At the DFT-PBEsol level, AgAu4Ba2Sb3 (#115) shows a V/N of 25.1 A^3/atom.
According to DFT-PBEsol, gallium monoxide (#44) (+1% strain applied along the [010] axis) has a V/N of 15.4 A^3/atom.
At the DFT-PBEsol level, Nb2Rh3W (#123) shows a V/N of 15.0 A^3/atom.
According to PET-OMat-S (machine-learned potential), TiCoAgCu (P4mm) (at 8 GPa) has a V/N of 13.4 A^3/atom.